DFT results

Crystal	Case	Method	Remark	Trap energy E_T − E_V for the +2/+1 transition, with respect to the a-ZrO2 valence band [eV]
V_O near the a-ZrO2/a-Al2O3 interface	1.8 Å into the amorphous ZrO2 from interface 1, at a site bonded to 4 Zr	r²SCAN	one site in one model; the glass itself may hold the carrier; a lower structure may be missing; the same calculation in HSE06 missed its lab check	3.66